DFT results

Compound & Symmetry & Theory & Result \\
\hline
Sc2AuAl & P4/mmm, no. 123 & r2SCAN meta-GGA & principal EFG component Vzz at the Au site -0.76 ×10²¹ V/m²; electric field gradient asymmetry η at the gold nucleus 0.00 \\
Na3In3IrO8 & R-3m, no. 166 & r2SCAN meta-GGA & principal EFG component Vzz at the Ir site 40.3 ×10²¹ V/m²; electric field gradient asymmetry η at the iridium nucleus 0.00; modulus of the iridium nuclear quadrupole coupling e²Qq/h 796 MHz; highest ν_NQR(Ir) 398 MHz \\
Pd4PtCu3 & Immm, no. 71 & r2SCAN meta-GGA & principal EFG component Vzz at the Pt site -3.49 ×10²¹ V/m²; electric field gradient asymmetry η at the platinum nucleus 0.27 \\
Fe4Ni5Pt & C2/m, no. 12 & r2SCAN meta-GGA & principal EFG component Vzz at the Pt site 3.78 ×10²¹ V/m²; electric field gradient asymmetry η at the platinum nucleus 0.22 \\
Nb2V3Ir & P63/mmc, no. 194 & r2SCAN meta-GGA & principal EFG component Vzz at the Ir site -11.8 ×10²¹ V/m²; electric field gradient asymmetry η at the iridium nucleus 0.00; modulus of the iridium nuclear quadrupole coupling e²Qq/h 232 MHz; highest ν_NQR(Ir) 116 MHz \\
HfRhPt6 & P4/mmm, no. 123 & r2SCAN meta-GGA & principal EFG component Vzz at the Hf site -4.13 ×10²¹ V/m²; modulus of the hafnium nuclear quadrupole coupling e²Qq/h 337 MHz; highest ν_NQR(Hf) 72.2 MHz \\
MgIrSi & Pnma, no. 62 & r2SCAN meta-GGA & principal EFG component Vzz at the Ir site 8.52 ×10²¹ V/m²; electric field gradient asymmetry η at the iridium nucleus 0.34 \\
Ta2IrS6 & C2/m & r2SCAN+rVV10 & principal EFG component Vzz at the Ir site 38.4 ×10²¹ V/m²; electric field gradient asymmetry η at the iridium nucleus 0.45; modulus of the iridium nuclear quadrupole coupling e²Qq/h 758 MHz; highest ν_NQR(Ir) 392 MHz \\
NiPtZn2 & P4/mmm & r2SCAN meta-GGA & principal EFG component Vzz at the Pt site 16.9 ×10²¹ V/m²; electric field gradient asymmetry η at the platinum nucleus 0.00 \\
Nb6Ru5Pt & C2/m, no. 12 & r2SCAN meta-GGA & principal EFG component Vzz at the Pt site -13.8 ×10²¹ V/m²; electric field gradient asymmetry η at the platinum nucleus 0.27 \\
Ba2PtAg2 & C2/m, no. 12 & r2SCAN meta-GGA & principal EFG component Vzz at the Pt site 20.4 ×10²¹ V/m²; electric field gradient asymmetry η at the platinum nucleus 0.44 \\
Ta3Nb8Pt2 & P-1 & r2SCAN meta-GGA & principal EFG component Vzz at the Pt site 3.55 ×10²¹ V/m²; electric field gradient asymmetry η at the platinum nucleus 0.80 \\